{"compound": "Ge-H cleavage reaction between F⁻(aq) and the Ge(SiH₃)₃-H cluster model of SiGe", "system": "direct reaction in 1 M etchant without forming an adduct, 3 extra explicit solvent waters", "method": "LC-ωPBE-D3(BJ)/SMD//B3LYP-D4", "remark": "this method missed its lab check", "Gibbs energy of the reactant complex relative to the separated reactants (25 °C) [kJ/mol]": 37.4, "Gibbs energy of the first transition state relative to the separated reactants (Ge-F forms, Ge-O forms and Ge-H breaks, 25 °C) [kJ/mol]": 192.7, "Gibbs energy of the intermediate relative to the separated reactants (with the bond broken and a new group on the center, 25 °C) [kJ/mol]": 194.5, "Gibbs energy of the second transition state relative to the separated reactants (H transfer, 25 °C) [kJ/mol]": 195.7, "Gibbs energy of the product complex relative to the separated reactants (25 °C) [kJ/mol]": 68.0}
{"compound": "rupture of the silicon–oxygen bond of the low-k organosilicate model compound Si(OSiH₃)₂(CH₃)-OSiH₃ by H₂SO₄ in an aqueous medium", "system": "3 additional explicit water molecules, 1 M preassociated etchant, associative pathway", "method": "ωB97M-V/SMD//B3LYP-D4", "remark": "this method missed its lab check", "Gibbs energy of the reactant complex relative to the separated reactants (25 °C) [kJ/mol]": 34.6, "Gibbs energy of the first transition state relative to the separated reactants (Si-O forms and H transfer, 25 °C) [kJ/mol]": 82.3, "Gibbs energy of the intermediate relative to the separated reactants (adduct, 25 °C) [kJ/mol]": 76.5, "Gibbs energy of the second transition state relative to the separated reactants (Si-O breaks and H transfer, 25 °C) [kJ/mol]": 78.1, "Gibbs energy of the product complex relative to the separated reactants (25 °C) [kJ/mol]": 33.0}
{"compound": "aqueous cleavage of the Si-O bond of Si(CH3)3-OSi(OH)3 (a cluster model of a silylated oxide or low-k film) by water (helped by H2SO4)", "system": "3 extra explicit H2O, [preassociated etchant] = 1 M, direct route, no adduct", "method": "PBE0-D3(BJ)/SMD//B3LYP-D4", "remark": "this method missed its lab check", "Gibbs energy of the reactant complex relative to the separated reactants (25 °C) [kJ/mol]": 9.0, "Gibbs energy of the transition state relative to the separated reactants (Si-O forms, Si-O breaks and H transfer, 25 °C) [kJ/mol]": 90.6, "Gibbs energy of the product complex relative to the separated reactants (25 °C) [kJ/mol]": 27.1}
{"compound": "the aqueous cleavage of the In-P bond of In(OH)2(H2O)-PH2 (a cluster model of InP) by HCl", "system": "3 further explicit waters, etchant at 1 mol/L, its parts already together, a path on which the metal first binds the new group", "method": "DLPNO-CCSD(T)/CBS//B3LYP-D4 plus ωB97M-V/SMD solvation", "remark": "this method missed its lab check; includes the metal's uptake of water; the metal may hold too few waters", "Gibbs energy of the reactant complex relative to the separated reactants (25 °C) [kJ/mol]": -47.4, "Gibbs energy of the first transition state relative to the separated reactants (In-Cl forms, 25 °C) [kJ/mol]": -36.0, "Gibbs energy of the first intermediate relative to the separated reactants (with the bond whole and a new group other than water on the metal, 25 °C) [kJ/mol]": -75.9, "Gibbs energy of the second transition state relative to the separated reactants (H transfer, 25 °C) [kJ/mol]": 18.8, "Gibbs energy of the second intermediate relative to the separated reactants (with the bond whole and a new group other than water on the metal, 25 °C) [kJ/mol]": -41.2, "Gibbs energy of the third transition state relative to the separated reactants (In-P breaks, 25 °C) [kJ/mol]": -40.6}
{"compound": "wet-etch step in which aqueous HF₂⁻ and NH₄⁺ together break the W-O bond of the WO₃ model WO₂(OH)-OWO₂OH", "system": "3 more waters included explicitly, 1 mol dm⁻³ etchant with its components already associated, metal first takes up the new ligand", "method": "PBE0-D3(BJ)/SMD//B3LYP-D4", "remark": "this method missed its lab check; includes the metal's uptake of water; the metal may hold too few waters; forms with a further bridge, which can be much lower, were left out", "Gibbs energy of the reactant complex relative to the separated reactants (25 °C) [kJ/mol]": -35.9, "Gibbs energy of the first transition state relative to the separated reactants (W-F forms, 25 °C) [kJ/mol]": -7.2, "Gibbs energy of the first intermediate relative to the separated reactants (with the bond whole and a new group other than water on the metal, 25 °C) [kJ/mol]": -43.2, "Gibbs energy of the second transition state relative to the separated reactants (W-F forms and H transfer, 25 °C) [kJ/mol]": -33.0, "Gibbs energy of the second intermediate relative to the separated reactants (with the bond whole and a new group other than water on the metal, 25 °C) [kJ/mol]": -75.2, "Gibbs energy of the third transition state relative to the separated reactants (W-O breaks, 25 °C) [kJ/mol]": -28.0}
{"compound": "the aqueous cleavage of the Si-O bond of Si(OH)3-OB(OH)2 (a cluster model of borosilicate glass) by HF", "system": "3 further explicit waters, etchant at 1 mol/L, associative path", "method": "LC-ωPBE-D3(BJ)/SMD//B3LYP-D4", "remark": "this method missed its lab check", "Gibbs energy of the reactant complex relative to the separated reactants (25 °C) [kJ/mol]": 12.1, "Gibbs energy of the first transition state relative to the separated reactants (Si-F forms, 25 °C) [kJ/mol]": 65.7, "Gibbs energy of the first intermediate relative to the separated reactants (adduct, 25 °C) [kJ/mol]": 32.4, "Gibbs energy of the second intermediate relative to the separated reactants (adduct, 25 °C) [kJ/mol]": 34.3, "Gibbs energy of the product complex relative to the separated reactants (25 °C) [kJ/mol]": 2.6}
{"compound": "cleavage of the Si–Br bond in Si(SiH₃)₃–Br (a cluster model of halogen-etched silicon) by HF in aqueous solution", "system": "1 further explicit water, etchant at 1 mol/L, associative path", "method": "ωB97M-V/C-PCM//B3LYP-D4", "remark": "this method missed its lab check", "Gibbs energy of the reactant complex relative to the separated reactants (25 °C) [kJ/mol]": 33.6, "Gibbs energy of the first transition state relative to the separated reactants (Si-F forms and H transfer, 25 °C) [kJ/mol]": 43.9, "Gibbs energy of the intermediate relative to the separated reactants (adduct, 25 °C) [kJ/mol]": 45.7, "Gibbs energy of the product complex relative to the separated reactants (25 °C) [kJ/mol]": 35.4}
{"compound": "Mo–O bond cleavage in MoO₂(OH)-OMoO₂OH (a cluster model of MoO₃) by NH₃ in aqueous solution", "system": "3 extra explicit H2O, [etchant] = 1 M, incoming ligand coordinates to the metal first", "method": "ωB97M-V/SMD//B3LYP-D4", "remark": "this method missed its lab check; includes the metal's uptake of water; the metal may hold too few waters; forms with a further bridge, which can be much lower, were left out", "Gibbs energy of the reactant complex relative to the separated reactants (25 °C) [kJ/mol]": -44.3, "Gibbs energy of the first transition state relative to the separated reactants (Mo-N forms and H transfer, 25 °C) [kJ/mol]": 22.4, "Gibbs energy of the intermediate relative to the separated reactants (with the bond whole and a new group other than water on the metal, 25 °C) [kJ/mol]": -12.9, "Gibbs energy of the product complex relative to the separated reactants (25 °C) [kJ/mol]": 8.0}
{"compound": "the aqueous cleavage of the Si-Si bond of Si(OH)F2-SiH3 (a cluster model of silicon) by HF", "system": "3 further explicit waters, etchant at 1 mol/L, associative path", "method": "r2SCAN-D4/SMD//B3LYP-D4", "remark": "this method missed its lab check", "Gibbs energy of the reactant complex relative to the separated reactants (25 °C) [kJ/mol]": 16.1, "Gibbs energy of the first transition state relative to the separated reactants (Si-F forms and 2 H transfers, 25 °C) [kJ/mol]": 27.6, "Gibbs energy of the first intermediate relative to the separated reactants (adduct, 25 °C) [kJ/mol]": 11.3, "Gibbs energy of the second transition state relative to the separated reactants (Si-Si breaks, 25 °C) [kJ/mol]": 87.9, "Gibbs energy of the second intermediate relative to the separated reactants (with the bond broken and a new group on the center, 25 °C) [kJ/mol]": 61.3, "Gibbs energy of the third transition state relative to the separated reactants (3 H transfers, 25 °C) [kJ/mol]": 60.0}
{"compound": "the aqueous cleavage of the Si-O bond of Si(OH)3-OSO2OH (a cluster model of SiO2 in sulfuric acid) by OH⁻", "system": "3 further explicit waters, etchant at 1 mol/L, associative path", "method": "r2SCAN-D4/SMD//B3LYP-D4", "remark": "this method missed its lab check", "Gibbs energy of the reactant complex relative to the separated reactants (25 °C) [kJ/mol]": -137.6, "Gibbs energy of the first transition state relative to the separated reactants (Si-O forms, 25 °C) [kJ/mol]": -97.1, "Gibbs energy of the intermediate relative to the separated reactants (adduct, 25 °C) [kJ/mol]": -109.2, "Gibbs energy of the second transition state relative to the separated reactants (Si-O breaks and 2 H transfers, 25 °C) [kJ/mol]": -105.9, "Gibbs energy of the product complex relative to the separated reactants (25 °C) [kJ/mol]": -148.0}
{"compound": "the aqueous cleavage of the Si-O bond of Si(OH)2-O in the ring Si(OH)2O(SiH2O)3 (a cluster model of SiO2) by HF", "system": "3 further explicit waters, etchant at 1 mol/L, associative path", "method": "PBE0-D3(BJ)/SMD//B3LYP-D4", "remark": "this method missed its lab check", "Gibbs energy of the reactant complex relative to the separated reactants (25 °C) [kJ/mol]": 18.3, "Gibbs energy of the first transition state relative to the separated reactants (Si-F forms and 2 H transfers, 25 °C) [kJ/mol]": 58.0, "Gibbs energy of the first intermediate relative to the separated reactants (adduct, 25 °C) [kJ/mol]": 40.6, "Gibbs energy of the second transition state relative to the separated reactants (H transfer, 25 °C) [kJ/mol]": 45.3, "Gibbs energy of the second intermediate relative to the separated reactants (adduct, 25 °C) [kJ/mol]": 49.2, "Gibbs energy of the third transition state relative to the separated reactants (Si-O breaks, 25 °C) [kJ/mol]": 50.1}
{"compound": "the aqueous cleavage of the Si-O bond of Si(OH)3-OSi(OH)3 (a cluster model of SiO2) by acetic acid", "system": "3 further explicit waters, etchant at 1 mol/L, associative path", "method": "ωB97M-V/C-PCM//B3LYP-D4", "remark": "this method missed its lab check", "Gibbs energy of the reactant complex relative to the separated reactants (25 °C) [kJ/mol]": 3.7, "Gibbs energy of the first transition state relative to the separated reactants (Si-O forms, 25 °C) [kJ/mol]": 69.4, "Gibbs energy of the first intermediate relative to the separated reactants (adduct, 25 °C) [kJ/mol]": 66.9, "Gibbs energy of the second transition state relative to the separated reactants (H transfer, 25 °C) [kJ/mol]": 71.6, "Gibbs energy of the second intermediate relative to the separated reactants (adduct, 25 °C) [kJ/mol]": 64.3, "Gibbs energy of the third transition state relative to the separated reactants (Si-O breaks, 25 °C) [kJ/mol]": 69.9}
{"compound": "reaction of the F⁻ anion with the silicon nitride model compound Si(NHSiH₃)₂(OH)-NHSiH₃ to break the Si–N bond under aqueous conditions", "system": "associative pathway, 3 additional explicit waters, etchant concentration 1 mol/L", "method": "ωB97M-V/SMD//B3LYP-D4", "remark": "this method missed its lab check", "Gibbs energy of the reactant complex relative to the separated reactants (25 °C) [kJ/mol]": 25.1, "Gibbs energy of the first transition state relative to the separated reactants (Si-F forms, 25 °C) [kJ/mol]": 46.7, "Gibbs energy of the first intermediate relative to the separated reactants (adduct, 25 °C) [kJ/mol]": 26.9, "Gibbs energy of the second intermediate relative to the separated reactants (adduct, 25 °C) [kJ/mol]": 65.1, "Gibbs energy of the product complex relative to the separated reactants (25 °C) [kJ/mol]": 6.7}
{"compound": "attack by OH⁻(aq) on the SiON model cluster Si(NHSiH₃)(OSiH₃)(OH)-NHSiH₃ with rupture of the Si–N bond", "system": "associative pathway, 3 additional explicit waters, etchant concentration 1 mol/L", "method": "r2SCAN-D4/SMD//B3LYP-D4", "remark": "this method missed its lab check", "Gibbs energy of the reactant complex relative to the separated reactants (25 °C) [kJ/mol]": -4.3, "Gibbs energy of the first transition state relative to the separated reactants (Si-O forms, 25 °C) [kJ/mol]": 35.3, "Gibbs energy of the first intermediate relative to the separated reactants (adduct, 25 °C) [kJ/mol]": 2.7, "Gibbs energy of the second transition state relative to the separated reactants (H transfer, 25 °C) [kJ/mol]": 27.2, "Gibbs energy of the second intermediate relative to the separated reactants (adduct, 25 °C) [kJ/mol]": 24.4, "Gibbs energy of the product complex relative to the separated reactants (25 °C) [kJ/mol]": -46.1}
{"compound": "attack by HF₂⁻(aq) on the SiON model cluster Si(OSiH₃)₂(NH₂)-NHSiH₃ with rupture of the Si–N bond", "system": "associative pathway, 3 additional explicit waters, etchant concentration 1 mol/L", "method": "ωB97M-V/SMD//B3LYP-D4", "remark": "this method missed its lab check", "Gibbs energy of the reactant complex relative to the separated reactants (25 °C) [kJ/mol]": 34.7, "Gibbs energy of the first transition state relative to the separated reactants (Si-F forms, 25 °C) [kJ/mol]": 40.1, "Gibbs energy of the first intermediate relative to the separated reactants (adduct, 25 °C) [kJ/mol]": -25.8, "Gibbs energy of the second transition state relative to the separated reactants (Si-F forms, 25 °C) [kJ/mol]": 7.6, "Gibbs energy of the second intermediate relative to the separated reactants (adduct, 25 °C) [kJ/mol]": -29.9, "Gibbs energy of the third transition state relative to the separated reactants (H transfer, 25 °C) [kJ/mol]": 3.2}
{"compound": "reaction of H₂O₂ with Ge(OH)F₂–OGe(OH)₃ (model compound for GeO₂) in water that cleaves the Ge–O linkage but not the reagent's O–O bond", "system": "associative pathway, 3 additional explicit waters, etchant concentration 1 mol/L", "method": "ωB97M-V/C-PCM//B3LYP-D4", "remark": "this method missed its lab check", "Gibbs energy of the reactant complex relative to the separated reactants (25 °C) [kJ/mol]": 16.1, "Gibbs energy of the first transition state relative to the separated reactants (Ge-O forms, 25 °C) [kJ/mol]": 19.3, "Gibbs energy of the first intermediate relative to the separated reactants (adduct, 25 °C) [kJ/mol]": 8.0, "Gibbs energy of the second transition state relative to the separated reactants (Ge-O forms, 25 °C) [kJ/mol]": 23.8, "Gibbs energy of the second intermediate relative to the separated reactants (adduct, 25 °C) [kJ/mol]": 9.5, "Gibbs energy of the third transition state relative to the separated reactants (H transfer, 25 °C) [kJ/mol]": 14.1}
{"compound": "Ga-As bond oxidation by H₂O₂ + H₃O⁺ (aqueous, Ga(OH)₂(H₂O)-AsH₂ cluster as a model for GaAs)", "system": "extra explicit H2O: 3, etchant: 1 M and preassociated, oxidation: multistep", "method": "ωB97M-V/C-PCM//B3LYP-D4", "remark": "this method missed its lab check; includes the metal's uptake of water; the metal may hold too few waters", "Gibbs energy of the reactant complex relative to the separated reactants (25 °C) [kJ/mol]": -45.6, "Gibbs energy of the first intermediate relative to the separated reactants (with the bond whole and no new group other than water on the metal after the oxidant has split, 25 °C) [kJ/mol]": -250.7, "Gibbs energy of the second intermediate relative to the separated reactants (with the bond whole and no new group other than water on the metal after the oxidant has split, 25 °C) [kJ/mol]": -291.0, "Gibbs energy of the third transition state relative to the separated reactants (Ga-As breaks, 25 °C) [kJ/mol]": -274.3, "Gibbs energy of the product complex relative to the separated reactants (25 °C) [kJ/mol]": -349.6}
{"compound": "VO(OH)₂–OVO(OH)₂ + H₃O⁺(aq) (V–O acid hydrolysis, V₂O₅ cluster model)", "system": "3 extra explicit H2O, [etchant] = 1 M, hydrolysis pathway", "method": "ωB97M-V/SMD//B3LYP-D4", "remark": "this method missed its lab check; probably too high, as the hydronium must stay beside the bond; includes the metal's uptake of water; the metal may hold too few waters; forms with a further bridge, which can be much lower, were left out", "Gibbs energy of the reactant complex relative to the separated reactants (25 °C) [kJ/mol]": 54.2, "Gibbs energy of the transition state relative to the separated reactants (V-O breaks, 25 °C) [kJ/mol]": 71.6, "Gibbs energy of the product complex relative to the separated reactants (25 °C) [kJ/mol]": 58.3}
{"compound": "aqueous Si-O scission with OH⁻ as the etching species (Si(OH)₃-OSi(OH)₃ cluster for SiO₂)", "system": "associative pathway, 6 additional explicit waters, etchant concentration 1 mol/L", "method": "ωB97M-V/C-PCM//B3LYP-D4", "remark": "this method missed its lab check", "Gibbs energy of the reactant complex relative to the separated reactants (25 °C) [kJ/mol]": -36.0, "Gibbs energy of the first transition state relative to the separated reactants (Si-O forms, 25 °C) [kJ/mol]": 24.3, "Gibbs energy of the first intermediate relative to the separated reactants (adduct, 25 °C) [kJ/mol]": 24.0, "Gibbs energy of the second intermediate relative to the separated reactants (adduct, 25 °C) [kJ/mol]": -10.7, "Gibbs energy of the third transition state relative to the separated reactants (Si-O breaks, 25 °C) [kJ/mol]": 9.7, "Gibbs energy of the product complex relative to the separated reactants (25 °C) [kJ/mol]": -23.6}
{"compound": "water-induced Si–Si bond scission in the Si(OH)₃-SiH₂OH cluster model of silicon in aqueous solution", "system": "3 additional explicit water molecules, pure water, associative mechanism", "method": "PBE0-D3(BJ)/SMD//B3LYP-D4", "remark": "this method missed its lab check", "Gibbs energy of the reactant complex relative to the separated reactants (25 °C) [kJ/mol]": -2.9, "Gibbs energy of the first intermediate relative to the separated reactants (adduct, 25 °C) [kJ/mol]": 79.3, "Gibbs energy of the second intermediate relative to the separated reactants (adduct, 25 °C) [kJ/mol]": 48.1, "Gibbs energy of the third transition state relative to the separated reactants (Si-Si breaks and H transfer, 25 °C) [kJ/mol]": 103.8, "Gibbs energy of the third intermediate relative to the separated reactants (with the bond broken and a new group on the center, 25 °C) [kJ/mol]": 61.3, "Gibbs energy of the fourth transition state relative to the separated reactants (3 H transfers, 25 °C) [kJ/mol]": 67.6}
{"compound": "water attack facilitated by HF(aq) on the SiN_x model cluster Si(NH₂)₃-NHSiH₃ with rupture of the Si–N bond", "system": "associative pathway, 3 additional explicit waters, etchant concentration 1 mol/L", "method": "PBE0-D3(BJ)/SMD//B3LYP-D4", "remark": "this method missed its lab check", "Gibbs energy of the reactant complex relative to the separated reactants (25 °C) [kJ/mol]": -9.8, "Gibbs energy of the first transition state relative to the separated reactants (Si-O forms, 25 °C) [kJ/mol]": 25.7, "Gibbs energy of the first intermediate relative to the separated reactants (adduct, 25 °C) [kJ/mol]": 19.3, "Gibbs energy of the second intermediate relative to the separated reactants (adduct, 25 °C) [kJ/mol]": -6.9, "Gibbs energy of the third transition state relative to the separated reactants (H transfer, 25 °C) [kJ/mol]": 8.7, "Gibbs energy of the third intermediate relative to the separated reactants (adduct, 25 °C) [kJ/mol]": -25.2}
{"compound": "SiF₃–OSi(OSiH₃)₃ + H₃O⁺(aq) (Si–O acid hydrolysis, SiO₂ cluster model)", "system": "associative pathway, 3 additional explicit waters, etchant concentration 1 mol/L", "method": "LC-ωPBE-D3(BJ)/SMD//B3LYP-D4", "remark": "this method missed its lab check; probably too high, as the hydronium must stay beside the bond", "Gibbs energy of the reactant complex relative to the separated reactants (25 °C) [kJ/mol]": 41.1, "Gibbs energy of the first transition state relative to the separated reactants (Si-O forms, 25 °C) [kJ/mol]": 61.6, "Gibbs energy of the first intermediate relative to the separated reactants (adduct, 25 °C) [kJ/mol]": 48.4, "Gibbs energy of the second intermediate relative to the separated reactants (adduct, 25 °C) [kJ/mol]": 55.2, "Gibbs energy of the third transition state relative to the separated reactants (H transfer, 25 °C) [kJ/mol]": 59.6, "Gibbs energy of the third intermediate relative to the separated reactants (adduct, 25 °C) [kJ/mol]": 53.8}
{"compound": "Ge–O bond cleavage in Ge(OH)₃-OSi(OH)₃ (a cluster model of SiGe oxide) by H₃PO₄ in aqueous solution", "system": "associative pathway, 3 additional explicit waters, etchant concentration 1 mol/L", "method": "ωB97M-V/C-PCM//B3LYP-D4", "remark": "this method missed its lab check", "Gibbs energy of the reactant complex relative to the separated reactants (25 °C) [kJ/mol]": -2.1, "Gibbs energy of the first transition state relative to the separated reactants (Ge-O forms, 25 °C) [kJ/mol]": 36.2, "Gibbs energy of the first intermediate relative to the separated reactants (adduct, 25 °C) [kJ/mol]": 9.2, "Gibbs energy of the second transition state relative to the separated reactants (H transfer, 25 °C) [kJ/mol]": 35.7, "Gibbs energy of the second intermediate relative to the separated reactants (adduct, 25 °C) [kJ/mol]": 29.3, "Gibbs energy of the third transition state relative to the separated reactants (Ge-O breaks, 25 °C) [kJ/mol]": 33.9}
{"compound": "the aqueous cleavage of the Si-Si bond of Si(OSiH3)2(SiH3)-SiH3 (a cluster model of silicon under its native oxide) by HF2⁻", "system": "3 further explicit waters, etchant at 1 mol/L, associative path", "method": "LC-ωPBE-D3(BJ)/SMD//B3LYP-D4", "remark": "this method missed its lab check", "Gibbs energy of the reactant complex relative to the separated reactants (25 °C) [kJ/mol]": 33.8, "Gibbs energy of the first transition state relative to the separated reactants (Si-F forms, 25 °C) [kJ/mol]": 46.2, "Gibbs energy of the first intermediate relative to the separated reactants (adduct, 25 °C) [kJ/mol]": 42.8, "Gibbs energy of the second transition state relative to the separated reactants (Si-Si breaks, 25 °C) [kJ/mol]": 78.7, "Gibbs energy of the second intermediate relative to the separated reactants (with the bond broken and a new group on the center, 25 °C) [kJ/mol]": 64.6, "Gibbs energy of the third transition state relative to the separated reactants (2 H transfers, 25 °C) [kJ/mol]": 74.0}